Calculated properties

Formula  Symmetry  Theory  Remark  Result
Mg3Zn2S3Se2  Cm  GGA-PBEsol  -  directionally averaged hole effective mass (harmonic mean) 0.500 m₀; highest Gamma-point phonon wavenumber of the calculated cell 358.7 1/cm; alloy formation enthalpy from the Cm parent compounds Zn5S3Se2 and Mg5S3Se2 20.15 meV atom⁻¹
InB4N5  Imm2, no. 44  r2SCAN meta-GGA  -  directionally averaged hole effective mass (harmonic mean) 1.027 m₀
Cd4Zn2Se2TeS3  P1  r2SCAN meta-GGA  -  directionally averaged hole effective mass (harmonic mean) 0.346 m₀; highest Gamma-point phonon wavenumber of the calculated cell 303.8 1/cm; alloy formation enthalpy from the Cmc21 parent compounds Cd2ZnSeTe2 and Cd2ZnSeS2 11.24 meV atom⁻¹
ZnCd5S4Te2  P1, no. 1  r2SCAN meta-GGA  doubtful  directionally averaged hole effective mass (harmonic mean) 0.305 m₀
Bi2TlO4F  C2/m, no. 12  DFT-LDA  -  directionally averaged hole effective mass (harmonic mean) 1.018 m₀
Be2Ge2PBiAs2  C2  DFT-LDA  doubtful: the gap is so narrow that the bands may be inverted  directionally averaged hole effective mass (harmonic mean) 0.122 m₀
Cs2K2GaI5  C2  SG4  -  directionally averaged hole effective mass (harmonic mean) 1.576 m₀
BaCaW2O8  I-4, no. 82  GGA-PBEsol  doubtful  directionally averaged hole effective mass (harmonic mean) 2.373 m₀
Cs2KRbTe2  P-4m2, no. 115  HSE03+SOC  doubtful  directionally averaged hole effective mass (harmonic mean) 2.519 m₀
AgScS2  P-4m2, no. 115  r2SCAN+SOC  -  directionally averaged hole effective mass (harmonic mean) 1.150 m₀
CuAgV2O6  R3  PBEsol+U  -  directionally averaged hole effective mass (harmonic mean) 2.046 m₀
Sr4SbBr5  C2/m, no. 12  EV93  -  directionally averaged hole effective mass (harmonic mean) 0.676 m₀
Cs3RbNa4Se2Te2  I4mm  GGA-PBEsol  -  directionally averaged hole effective mass (harmonic mean) 0.958 m₀; GH 9.10 GPa; Young's modulus E in the Hill approximation 23.36 GPa; highest Gamma-point phonon wavenumber of the calculated cell 198.6 1/cm; alloy formation enthalpy from the P4mm parent compounds Rb2Na2SeTe and Cs2Na2SeTe 0.395 meV atom⁻¹; Poisson's ratio (Hill) 0.284
CaSnP2O8  C2/m, no. 12  r2SCAN+D3(BJ)-ATM  doubtful  directionally averaged hole effective mass (harmonic mean) 2.032 m₀
Ca3PBr3  Pm-3m, no. 221  PBEsol+D3(BJ)-ATM  -  directionally averaged hole effective mass (harmonic mean) 0.360 m₀; GH 27.92 GPa; Young's modulus E in the Hill approximation 69.03 GPa; elastic tensor component C11 108.4 GPa; elastic tensor component C12 11.20 GPa
BaPb2F6  Immm, no. 71  AM05  doubtful  directionally averaged hole effective mass (harmonic mean) 2.885 m₀